DFT results

crystal; space group; system; functional; remark; result
Al1 As1 In3 Sb3; Cm, #8; -; HSE06; -; "lattice constant a 8.951 Å; lattice constant b 8.973 Å; lattice constant c 7.731 Å; density 5.307 g/cm³; mean distance to the nearest neighbour 2.629 Å; β of the conventional cell 125.1 °"
I3 In2 Na1; Immm, #71; under biaxial strain of -1.5% in the (010) plane; r2SCAN; -; calculated band gap 1.78 eV
rock-salt LaAs; Fm-3m, #225; -; PET-OMAD-S (machine-learned potential); -; "Poisson's ratio (Hill average) 0.398; longitudinal speed of sound in a polycrystal 4.065 km/s; transverse speed of sound in a polycrystal 1.675 km/s; elastic Debye temperature 183.9 K"
Mg3Mn2HgTe6; P3m1; -; HSE06; not the ground state; calculated band gap 1.38 eV
Y2AlSi2; Immm; -; HISS; -; calculated band gap 0.00 eV
Ni1 Pd3 Si8; Pm-3m, #221; -; HSE06; -; formation energy -0.25 eV/atom
YRu2Cu2C; P4/mmm; -; optPBE-vdW; -; density of states within about 0.2 eV of the Fermi level 0.734 states/eV per atom
Ba2 Ga2 Nb1 O10 Ta1; P-1, #2; -; MACE-MPA-0 (machine-learned potential); -; formation energy -2.74 eV/atom